DFT results

[DFT (r2SCAN)] orthorhombic MoAl2 (space group Cmcm): C_abs/V of a small sphere in water (400–700 nm) = 8.1 μm²/μm³, C_abs/V of a small sphere in water (700–1350 nm) = 3.8 μm²/μm³
[DFT (r2SCAN)] tetragonal CaLa2Sn (space group P4/mmm): ω_p = 3.48 eV, square root of the mean-square Fermi velocity = 3.83 ×10⁵ m/s, bulk resistivity × electron mean free path = 16.6 ×10⁻¹⁶ Ω m², ħω_p,min = 2.69 eV, maximum plasma frequency = 3.82 eV, resistivity–mean free path product along the best axis = 14.1 ×10⁻¹⁶ Ω m²
[DFT (r2SCAN)] tetragonal ZrSnSb (space group P4/nmm): ω_p = 4.44 eV, square root of the mean-square Fermi velocity = 7.19 ×10⁵ m/s, bulk resistivity × electron mean free path = 19.1 ×10⁻¹⁶ Ω m², ħω_p,min = 2.17 eV, maximum plasma frequency = 5.22 eV, resistivity–mean free path product along the best axis = 14.1 ×10⁻¹⁶ Ω m²
[DFT (r2SCAN)] orthorhombic YSc2RhIn3Ge2 (space group Amm2): average interband ε₂ between 800 and 2500 nm = 16